Calculated properties

L10 MnNi by DFT-PBE -> net magnetic moment μ 0.00 μB/atom
PaCoB4 (space group Cmmm, orthorhombic) by DFT-PBE -> net magnetic moment μ 0.00 μB/atom
CsLa3SbTe (space group I4/mmm) by DFT-PBE -> net magnetic moment μ 0.00 μB/atom
RbSnBr3 (rubidium tin bromide) (space group Pna2_1, orthorhombic) by r²SCAN+rVV10 -> net magnetic moment μ 0.00 μB/atom
CdP2O6 (cadmium metaphosphate) (space group C2/c, monoclinic) by DFT-r2SCAN -> net magnetic moment μ 0.00 μB/atom
MgBe2O3 (space group Cmc21) by DFT-r2SCAN -> net magnetic moment μ 0.00 μB/atom
Hf2MoB6 (space group P6/mmm, hexagonal) by DFT-PBEsol -> net magnetic moment μ 0.00 μB/atom
DyNi2B2 (space group I4/mmm, tetragonal) by DFT-r2SCAN (remark: 4f moments left out; the magnetic order is undecided) -> net magnetic moment μ 0.12 μB/atom
AcGaSi (space group Pmma, orthorhombic) by DFT-r2SCAN -> net magnetic moment μ 0.00 μB/atom
CsTa3Se6 (space group P-31m) by DFT-PBE -> net magnetic moment μ 0.00 μB/atom
NiBe4Al (space group R-3m) by DFT-r2SCAN -> net magnetic moment μ 0.00 μB/atom
Cs2CdSiO4 (space group I-4, tetragonal) by DFT-r2SCAN -> net magnetic moment μ 0.00 μB/atom
AgBe2InTe4 (space group I-4, tetragonal) by DFT-r2SCAN -> net magnetic moment μ 0.00 μB/atom
Ba2SmSbO6 (space group Fm-3m, cubic) by DFT-r2SCAN (remark: 4f moments left out) -> net magnetic moment μ 0.00 μB/atom
Rb2CaHf8N12 (space group C2/m, monoclinic) by DFT-r2SCAN -> net magnetic moment μ 0.00 μB/atom
Ni3Te2 (space group P21/m) by DFT-r2SCAN -> net magnetic moment μ 0.00 μB/atom
BaHo2PdO5 (space group P4/mbm) by DFT-r2SCAN (remark: 4f moments left out) -> net magnetic moment μ 0.00 μB/atom
Zn2P2S6 (zinc phosphorus trisulfide) (space group C2/m, monoclinic) by r²SCAN+rVV10 -> net magnetic moment μ 0.00 μB/atom
Ca5Sb3 (space group P6_3/mcm, hexagonal) by DFT-PBE -> net magnetic moment μ 0.10 μB/atom
CdSb2O4 (space group P2/m) by r²SCAN+D4 -> net magnetic moment μ 0.00 μB/atom
Pr2FeCoSi6 (space group Amm2) by DFT-r2SCAN (remark: 4f moments left out) -> net magnetic moment μ 0.00 μB/atom
ThNb6Sn6 (space group P6/mmm, hexagonal) by DFT-r2SCAN -> net magnetic moment μ 0.00 μB/atom
TcAlGe (space group C2/c, monoclinic) by DFT-r2SCAN -> net magnetic moment μ 0.00 μB/atom
Gd2TeS2 (space group Immm, orthorhombic) by r²SCAN+rVV10 -> net magnetic moment μ 0.00 μB/atom